BPO4 in Pc, gap: G0W0 by the Bethe-Salpeter equation (on r2SCAN's bands) → S_1 exciton binding energy (BSE) 1.237 eV, energy of the first bright exciton relative to the lowest singlet exciton 661 meV, energy difference ΔE between the first non-dark singlet state and the lowest singlet state 402 meV, singlet–triplet energy gap ΔE_ST 323.6 meV
Na4AuBi5 intermetallic in P4/mmm by r2SCAN+rVV10 → highest Drude plasma frequency along any direction 7.76 eV, difference between the maximum and minimum plasma frequencies 5.98 eV
GeSbS2I in P2_1/m by r2SCAN+rVV10 → calculated E_g (direct) 1.26 eV
CaAg2Al3 in P6/mmm by r²SCAN → net magnetization 0.00 μB per atom